- gaseous Ge(Me-amd)2, name: bis(N,N'-dimethylacetamidinato)germanium: ωB97M-V//ωB97X-D3(BJ) (remark: the ion is at best metastable) r.m.s. radius of the captured electron's orbital in the anion after structural rearrangement 2.1 Å